According to GGA-PBEsol, lateral S transport along the coincidence interface of the (111) face of Cu with the Si-terminated (111) face of 3C-SiC (13:9 supercell match, relative rotation 13.9°, with the strain (-1.4% and -1.4%) applied to SiC) (remark: the same calculation in r2SCAN missed its lab check; an idealized interface) has an activation energy including any defect formation (along [-101]) of 2.29 eV and an activation energy including any defect formation (along [1-21]) of 2.29 eV.
At the RPBE//rev-vdW-DF2 level, the reaction Ir(EtCp)(chd)* → Ir(EtCp)* + chd* on Ir(111) precovered with 3.7 NH per nm² (1.61 nm² cell, chd: 1,3-cyclohexadiene) (remark: the layer has a lower arrangement that the search missed; the search may have missed a lower arrangement of the layer; DFT didn't follow the whole path) shows an energy of the transition state relative to the gas-phase reactant of 2.01 eV.
According to CCSD(T)//ωB97X-D3(BJ), the gas-phase insertion VCl4 + SiF2 → V(SiClF2)Cl3 (remark: the same calculation in ωB97M-V missed its lab check on activation energies; its basis overbinds saddles with such heavy atoms, so the barrier is probably too low) has an activation enthalpy at 298 K (from separated reactants, doublet path) of 0.3 kJ/mol.
According to r²SCAN, N on O's site next to N on O's site in rhombohedral LaAlO3 in R-3c (charge +4, C1 symmetry) (remark: the structure may be metastable in r2SCAN) has a bond length N-N (at the defect) of 1.118 Å and a net spin moment of 0 μB.